Calculated properties

r2SCAN meta-GGA gives orthorhombic PdPt5Ga2 (space group Pbam, #55) a plasma frequency of 3.90 eV, a rms Fermi velocity of 3.30 ×10⁵ m/s, a resistivity times mean free path of 11.4 ×10⁻¹⁶ Ω m², a lowest plasma frequency of 3.63 eV, a highest plasma frequency of 4.15 eV and a resistivity times mean free path along best axis of 10.2 ×10⁻¹⁶ Ω m².

r2SCAN+rVV10 gives rhombohedral Cs2SrU3S8 (space group R3m, #160) an electron density of states mass of 4.7 m_e, an effective density of conduction states at 300 K of 2.6e+20 per cm³, a distance to the next conduction band of its spin of 0.03 eV, a distance to the conduction bottom of the other spin of 1.05 eV, a hole mass of 7.0 m_e and a hole density of states mass of 5.8 m_e.